compound  symmetry  system  method  remark  result  expt.
Fe4Ir2GaSi  P-4m2  -  HSEsol  -  DOS near E_F (about ±0.2 eV) 0.286 states/eV per atom; spin polarization near the Fermi level 3.93 %; max. atomic spin moment m_s 3.312 Bohr magnetons  -
Ca2PdGa3Al4  P-4m2  -  HSE  -  DOS near E_F (about ±0.2 eV) 0.269 states/eV per atom; Hill shear modulus 29.88 GPa; E_VRH 78.32 GPa; c11 97.88 GPa; c12 49.67 GPa; c13 49.46 GPa  -
Fe2ZnSn4  R-3m  -  HISS  not the ground state  DOS near E_F (about ±0.2 eV) 0.350 states/eV per atom; spin polarization near the Fermi level -11.40 %; max. atomic spin moment m_s 2.759 Bohr magnetons  -
antiperovskite Yb3AlC  Pm-3m  using the Yb3InC cell parameters  BEEF-vdW  -  DOS near E_F (about ±0.2 eV) 1.644 states/eV per atom  -
In2Te  P63/mmc  -  LDA  -  DOS near E_F (about ±0.2 eV) 0.349 states/eV per atom  -
MnCoFe2Ni2  P2/m  using the MnCoPt2Ni2 cell parameters  GGA-PBEsol  doubtful  DOS near E_F (about ±0.2 eV) 1.125 states/eV per atom  -
rocksalt gallium phosphide  -  -  r²SCAN  -  DOS near E_F (about ±0.2 eV) 0.510 states/eV per atom; average electron speed at the Fermi level 8.113 10⁵ m/s; Hill shear modulus 38.90 GPa; E_VRH 103.2 GPa; c11 185.4 GPa; c12 55.82 GPa  GaP (F-43m): Young's modulus = 142 GPa; GaP (zincblende, F-43m): shear modulus = 58 GPa (isotropic polycrystal average)
Ni5AgSn2  R3m  pressurized to 2 GPa  LAK  -  DOS near E_F (about ±0.2 eV) 0.639 states/eV per atom  -
Ti6Y2N  P-3m1  on the lattice of Ti6In2N  GGA-PBEsol  doubtful: the average over energy may be far from the value at the Fermi level itself, and can even change the other way  DOS near E_F (about ±0.2 eV) 1.067 states/eV per atom  -
In4GaAs5  R-3m  -  MGGAC  doubtful  DOS near E_F (about ±0.2 eV) 0.427 states/eV per atom  -
LaAu5  P6/mmm  on the lattice of PuAu5  PBEsol+SOC  -  DOS near E_F (about ±0.2 eV) 0.473 states/eV per atom  -
Y2Co2CIn2  C2/m  pressurized to 2.5 GPa  GGA-PBEsol  -  DOS near E_F (about ±0.2 eV) 0.648 states/eV per atom  -
YbMnIn5  P4/mmm  -  r²SCAN  doubtful: two programs disagree under PBEsol  DOS near E_F (about ±0.2 eV) 0.393 states/eV per atom  -
IrCo4NiGa2  R-3m  -  GGA-PBEsol  -  DOS near E_F (about ±0.2 eV) 1.097 states/eV per atom; spin polarization near the Fermi level -58.18 %; max. atomic spin moment m_s 1.313 Bohr magnetons  -
TaW6Al  P4/mmm  -  OFR2  -  DOS near E_F (about ±0.2 eV) 0.741 states/eV per atom  -
Lu4NO3  Pm-3m  using the Sc4NO3 cell parameters  GAM  -  DOS near E_F (about ±0.2 eV) 0.265 states/eV per atom; Hill shear modulus 145.7 GPa; E_VRH 378.1 GPa; c11 702.2 GPa; c12 116.9 GPa; c44 87.58 GPa  -